First-principles data

According to DFT-HSE06, H_i in a-InGaZnO<sub>4</sub> (quench rate 3 K/ps) (168-atom sample no. 4) (remark: a learned potential made the glass; the activation energy is too high, to judge by measurements) has an activation energy for long-range migration out of the deepest trap site, charge +1 of 1.25 eV.